compound & space group & method & result \\
\hline
intermetallic BaMg2ZnIn & I4mm & r²SCAN & average Bader volume of Ba 30.3 Å^3; average Bader volume of Mg 11.3 Å^3; average Bader volume of Zn 39.4 Å^3; average Bader volume of In 47.7 Å^3 \\
ordered Cs0.5Rb0.5I & P4/mmm & r²SCAN+rVV10 & convex hull distance ΔE_hull 3 meV atom⁻¹; cohesive energy (E_coh) 2.88 eV per atom; ρ 4.44 g/cm3; E_form (SOC) -1.740 eV per atom \\
yttrium cobalt germanide YCoGe2 & Immm & r²SCAN & atomic volume 17.3 Å³/atom \\
Li3MnTeO6 & C2 & r²SCAN+U & closest Te–O contact distance 1.89 angstrom; closest Mn–O contact distance 1.92 angstrom; closest Li–O contact distance 2.03 angstrom \\
alpha-MoSi2 & I4/mmm & r²SCAN & interband contribution to ε2 at 0.5 eV 2.2; interband contribution to ε2 at 0.75 eV 2.9; interband contribution to ε2 at 1 eV 3.5; interband contribution to ε2 at 1.25 eV 5.1; interband contribution to ε2 at 1.5 eV 6.2; interband contribution to ε2 at 2 eV 6.9 \\
lanthanum copper molybdenum oxide La4Cu3MoO12 & P21/m & r²SCAN & elastic tensor component C11 164 GPa; elastic tensor component C12 99.7 GPa; elastic tensor component C13 72.7 GPa; elastic tensor component C22 187 GPa; elastic tensor component C23 99.2 GPa; elastic tensor component C33 164 GPa \\
intermetallic CeMgTl & P-62m & r²SCAN & N(EF) with SOC 0.09 per eV per atom \\
intermetallic RuRh3 & Pm-3m & r²SCAN & color coordinate L* 92; CIE a* -1; b* 2; C* 2 \\